Computed values

free-standing (011) slab of nonpolar orthorhombic (Pbcn) Hf₀.₅Zr₀.₅O₂ with 8 cation layers, indexed with a = 4.9 Å, b = 5.7 Å, c = 5.2 Å, alternating Hf/Zr layers, coverage of 2 H₂O per 38 Å² surface cell on each side by PBEsol on r2SCAN+rVV10 geometries (remark: not checked against measurements; it may have no barrier to the lower form; only metastable) -> energy with respect to the bulk monoclinic (P21/c) phase and isolated H₂O at 0 K 237.0 meV per cation
a free-standing (010) film of 6 cation layers cut from polar orthorhombic (Pmn21) HfO2, indexed on a 3.4 × 5.1 × 3.8 Å cell, with 1 H2O taken up on each face per 26 Å² cell by PBEsol on r2SCAN+rVV10 geometries (remark: not checked against measurements) -> energy with respect to the bulk monoclinic (P21/c) phase and isolated H₂O at 0 K 210.0 meV per cation, energy of the uncleaved crystal above the bulk monoclinic phase (space group P21/c) 115.1 meV per cation